crystal; case; method; remark; net Rh growth per cycle (100 °C) [atoms/nm²]; net Rh growth per cycle (200 °C) [atoms/nm²]
thermal ALD of Rh on Rh(211) from Rh(acac)(cod), then Si2H6; doses: 10 Pa for 2 s then 100 Pa for 10 s, with 5 s purges, acac: acetylacetonate, cod: 1,5-cyclooctadiene; a mean-field microkinetic model on rev-vdW-DF2 (worse than guessing on published processes); "this model missed its lab check; every site acts as a step edge in the model; the precursor already loosens a ligand as it lands; the model has no sink for the precursor's carbon, so any that stays limits growth; saturation is unsure, as dense layers rebuild the surface; no growth of Rh, with solid RhSi favoured; that may be false, as this functional puts deposition too far uphill"; 0.00; 0.00